PBE+D3(BJ) run on BiSbSeTe2, sheet, two layers, turned 180°, Te over Te (remark: doubtful) finished: EA = 4.96 eV
rVV10 run on Bi2 S1 Te2, nanosheet finished: EA = 4.60 eV
r²SCAN run on S1 Te1 W1, nanosheet (remark: doubtful) finished: EA = 3.07 eV
PBE+D3(BJ) run on In1 S1, nanosheet, bilayer, one layer rotated by 180°, S directly above In finished: EA = 4.69 eV
HSE06@PBE run on MoTe2, sheet, two layers, turned 180°, Te over Te finished: EA = 3.46 eV
HSE06 run on ScSbTe3, sheet, two layers, turned 180°, Te over Te (remark: doubtful: the step to a band edge, which was taken from another method's bands, may not hold here) finished: EA = 3.36 eV
HSE06@PBE run on S2 W1, nanosheet, two monolayers in the same orientation, sulfur above tungsten (remark: doubtful) finished: EA = 3.60 eV
revPBE run on MoSeTe, sheet, two layers, turned 180°, Te over a hollow (remark: doubtful) finished: EA = 4.66 eV